DFT results

Within r2SCAN with HSE06 band edges, a Te atom occupying an As lattice site (TeAs) in clinosafflorite (CoAs$_{2}$) (Wyckoff 4e, x = 0.35, y = 0.63, z = 0.13) is found to have a (0/+1) charge transition level above the VBM of 0.27 eV and a (0/+1) charge transition level below the CBM of 0.01 eV.